{"formula": "Fr2Ni3S4", "sg": "Fmmm", "case": "(110) surface, 10.1 Å film", "xc": "DFT (r2SCAN)", "ionization potential (IP) [eV]": 3.53}